{"formula": "gas-phase dissociative ionization e⁻ + GeH3(NHtBu) → GeH3 + NHtBu⁺ (rearranged) + 2 e⁻", "xc": "ωB97M-V//ωB97X-D3(BJ)", "remark": "not checked against measurements", "thermochemical reaction threshold ΔE(0 K) [eV]": 8.19}